DFT results

Within r²SCAN+rVV10, GaInZnTe3S (P1) is found to have a S 3p electron count per atom (filled states) of 4.8 and a sulfur 3p band centre (filled states only, valence band top at zero) of -3.05 eV.
SnGaInZn (F-43m) was studied in DFT-r2SCAN, where its ħω_p equals 9.68 eV, its RMS Fermi velocity equals 14.0 ×10⁵ m/s and its ρ·λ equals 7.74 ×10⁻¹⁶ Ω m².